First-principles data

La4Ni3PtBi4 (P-43m) by MACE-MPA-0 (machine-learned potential) → incompressibility 85 GPa
CGeSi10 (P3m1) by AM05 → incompressibility 95 GPa
Se4SnZn2 (I-42m) by DFT-LDA → incompressibility 41 GPa
Ge2La6S3Se (C2) by PET-OMAD-S (machine-learned potential) → incompressibility 71 GPa
KNbTe2 (P-6m2) by DFT (PBEsol) → incompressibility 48 GPa
C6Mo3Si2Ti (P3m1) by DFT (PBEsol) → incompressibility 217 GPa
BaN2Zr (I-42d) by SevenNet-0+D3(BJ) (machine-learned potential) → incompressibility 67 GPa
S2TeY2 (P-3m1) by DFT (PBEsol) → incompressibility 67 GPa
Fe2CoGe (F-43m) by PET-OMat-S (machine-learned potential) → incompressibility 199 GPa
CdZn3Se2Te2 (Cm) by Stillinger-Weber (force field) → incompressibility 64 GPa
B2 rhodium aluminide by DFT (PBEsol) → incompressibility 213 GPa
NbVPt2 (P4/mmm) by DFT (PBEsol) → incompressibility 262 GPa